DFT results

## otherwise chlorine-terminated Si(001) 2x1 surface, reaction GaCl3(g) → GaCl2* + Cl* (dissociative adsorption) at the two atoms of one dimer (bare Si and bare Si), 2.36 nm² supercell
transition-state theory on rev-vdW-DF2//r2SCAN+rVV10 results
remark: r2SCAN+rVV10 missed its lab check on barriers; the saddle may be that of another motion
log10 of the gas-surface reaction rate in s⁻¹ per free site at a reactant gas pressure of 1 Torr and 600 °C: 4.1
log10 of the gas-surface reaction rate in s⁻¹ per free site at a reactant gas pressure of 1 Torr and 800 °C: 3.7
log10 of the gas-surface reaction rate in s⁻¹ per free site at a reactant gas pressure of 1 Torr and 1000 °C: 3.4
log10 of the rate constant in s⁻¹ from the adsorbed state at 400 °C: 9.7
log10 of the rate constant in s⁻¹ from the adsorbed state at 600 °C: 10.5
log10 of the rate constant in s⁻¹ from the adsorbed state at 800 °C: 10.9

## amorphous SiO<sub>2</sub> with a surface OH density of 4.1 nm⁻², etch step (*O)3SiF + CHF3(g) → (*O)2SiF2 + *OCHF2 (CHF3 breaking the Si-O back bond), at the Si atom initially bonded to one F (1.58 Å) and three O (1.60, 1.61, 1.63 Å), 1.63 Å bond cleaved, 1.45 nm² surface cell
transition-state theory on HSE06-D3(BJ)//r2SCAN+rVV10 with a CCSD(T) cluster correction results
remark: r2SCAN+rVV10 missed its lab check on barriers; one patch of a glass that a learned potential made; one site of one small amorphous model; the reference surface relaxed to a lower form; the saddle may be that of another motion; the surface is metastable, as it has a lower form
log₁₀[r(1 Torr, 25 °C)/s⁻¹] for reaction from the gas phase (r per free site): -35.6
log₁₀[r(1 Torr, 250 °C)/s⁻¹] for reaction from the gas phase (r per free site): -19.7
log₁₀[r(1 Torr, 600 °C)/s⁻¹] for reaction from the gas phase (r per free site): -11.0
log10 of the rate constant in s⁻¹ for reaction from the adsorbed state at 25 °C: -29.1
log10 of the rate constant in s⁻¹ for reaction from the adsorbed state at 250 °C: -11.5
log10 of the rate constant in s⁻¹ for reaction from the adsorbed state at 600 °C: -2.1